First-principles data

With r2SCAN, we obtain for VNi₃Pd₂ in Cmmm a V_zz at the V nucleus of -0.79 ×10²¹ V/m², an electric field gradient asymmetry η at the vanadium nucleus of 0.79, an unsigned quadrupole coupling constant (QCC) of V of 0.989 MHz, a highest V NQR frequency of 0.198 MHz, a V_zz at the Pd nucleus of -4.01 ×10²¹ V/m² and an electric field gradient asymmetry η at the palladium nucleus of 0.25.
Calculations on Sr2CaRh2 in Immm with r2SCAN yield a V_zz at the Sr nucleus of -2.71 ×10²¹ V/m², an electric field gradient asymmetry η at the strontium nucleus of 0.82, an unsigned quadrupole coupling constant (QCC) of Sr of 20.0 MHz, a highest Sr NQR frequency of 3.14 MHz, a V_zz at the Ca nucleus of 4.91 ×10²¹ V/m² and an electric field gradient asymmetry η at the calcium nucleus of 0.59.
With r2SCAN, we obtain for Ba₃InIr₂O₉ in P6₃/mmc a V_zz at the In nucleus of 0.98 ×10²¹ V/m², an electric field gradient asymmetry η at the indium nucleus of 0.00, an unsigned quadrupole coupling constant (QCC) of In of 18.2 MHz and a highest In NQR frequency of 3.03 MHz.
Calculations on Li₂PaUO₆ in R3̄ with r2SCAN yield a V_zz at the Li nucleus of 0.26 ×10²¹ V/m², an electric field gradient asymmetry η at the lithium nucleus of 0.00, an unsigned quadrupole coupling constant (QCC) of Li of 0.256 MHz, a highest Li NQR frequency of 0.128 MHz, a V_zz at the O nucleus of 0.96 ×10²¹ V/m² and an electric field gradient asymmetry η at the oxygen nucleus of 0.62.
With r2SCAN, we obtain for LaPdP in P6₃/mmc a V_zz at the P nucleus of -3.81 ×10²¹ V/m² and an electric field gradient asymmetry η at the phosphorus nucleus of 0.00.
Calculations on KYC₈O₈ in P4/mcc with r2SCAN yield a V_zz at the C nucleus of 3.83 ×10²¹ V/m², an electric field gradient asymmetry η at the carbon nucleus of 0.51, a V_zz at the O nucleus of -13.4 ×10²¹ V/m², an electric field gradient asymmetry η at the oxygen nucleus of 0.63, an unsigned quadrupole coupling constant (QCC) of O of 8.32 MHz and a highest O NQR frequency of 2.34 MHz.
Calculations on Rb₂NbOF₅ in I4mm with r2SCAN yield a V_zz at the Rb nucleus of 1.70 ×10²¹ V/m², an electric field gradient asymmetry η at the rubidium nucleus of 0.15, an unsigned quadrupole coupling constant (QCC) of Rb of 5.50 MHz, a highest Rb NQR frequency of 2.76 MHz, a V_zz at the Nb nucleus of -10.9 ×10²¹ V/m² and an electric field gradient asymmetry η at the niobium nucleus of 0.00.
Calculations on Y₂Ga₉Sn in P4/mmm with r2SCAN yield a V_zz at the Sn nucleus of 7.73 ×10²¹ V/m² and an electric field gradient asymmetry η at the tin nucleus of 0.00.
With r²SCAN+rVV10, we obtain for Ba3TlBr in P21/m a V_zz at the Tl nucleus of -17.5 ×10²¹ V/m², an electric field gradient asymmetry η at the thallium nucleus of 0.14, a V_zz at the Br nucleus of -2.73 ×10²¹ V/m², an electric field gradient asymmetry η at the bromine nucleus of 0.43, an unsigned quadrupole coupling constant (QCC) of Br of 20.4 MHz and a highest Br NQR frequency of 10.5 MHz.
With r²SCAN+rVV10, we obtain for Y₅AlTe₄ in I4/m a V_zz at the Al nucleus of 0.94 ×10²¹ V/m², an electric field gradient asymmetry η at the aluminum nucleus of 0.00, an unsigned quadrupole coupling constant (QCC) of Al of 3.33 MHz, a highest Al NQR frequency of 0.999 MHz, a V_zz at the Te nucleus of 4.05 ×10²¹ V/m² and an electric field gradient asymmetry η at the tellurium nucleus of 0.24.
With r²SCAN+rVV10, we obtain for TaNi2Sb2 in Pnma a V_zz at the Ta nucleus of 15.3 ×10²¹ V/m², an electric field gradient asymmetry η at the tantalum nucleus of 0.64, an unsigned quadrupole coupling constant (QCC) of Ta of 1171 MHz and a highest Ta NQR frequency of 240 MHz.
Calculations on HfZr2Ni3PdAs4 in Pm with r2SCAN yield a V_zz at the Hf nucleus of -13.1 ×10²¹ V/m², an electric field gradient asymmetry η at the hafnium nucleus of 1, an unsigned quadrupole coupling constant (QCC) of Hf of 1067 MHz and a highest Hf NQR frequency of 204 MHz.